Calculated properties

An interstitial manganese atom (Mnᵢ) in silicon-I (charge 0, spin 3/2, about C3v symmetry, nucleus: Si with 4 Si at 2.34 to 2.40 Å and 1 Mn at 2.78 Å, 2.78 Å from the atom with the most spin, mean of 3 alike) was studied in PBEsol on HSE06 geometries, where its net spin on the atom (in its Voronoi cell) equals -0.010 electrons. Within r2SCAN on HSE06 geometries, an interstitial nitrogen atom neighboring an interstitial nitrogen atom (Nᵢ–Nᵢ) in monoclinic hafnia (charge +1, spin 1/2, about C1 symmetry, nucleus: Hf with 7 O at 2.05 to 2.36 Å and 1 N at 2.31 Å, 3.35 Å from the atom with the most spin) (remark: this charge is never the stable one) is found to have a net spin on the atom (in its Voronoi cell) of 0.012 electrons. Fluorine substituting for carbon neighboring a carbon monovacancy (FC–VC) in 4H-silicon carbide (4H polytype, charge +2, spin 1/2, on the quasi-cubic site of C and the quasi-cubic site of C, about C1 symmetry, nucleus: Si with 4 C at 1.88 to 1.89 Å, 6.26 Å from the atom with the most spin) was studied in PBEsol on HSE06 geometries, where its net spin on the atom (in its Voronoi cell) equals 0.014 electrons.